Calculated properties

[PBEsol on HSE06 geometries] c-Si, substitutional Mg (Mg_Si), charge 0, spin 1, about C3v symmetry, nucleus: Si with 3 Si at 2.32 to 2.33 Å and 1 Mg at 2.61 Å, with the most spin, mean of 3 alike: ∫(ρ↑ − ρ↓) dV over the atom's Voronoi cell = 0.213 electrons
[DD-PBE0 on HSE06 geometries] Si2N2O (Cmc21), Zn on Si's site, charge +1, spin 3/2, about C1 symmetry, nucleus: Si with 1 O at 1.61 Å and 3 N at 1.70 to 1.74 Å, 1.74 Å from the atom with the most spin, mean of 3 alike (remark: not fully relaxed): ∫(ρ↑ − ρ↓) dV over the atom's Voronoi cell = -0.001 electrons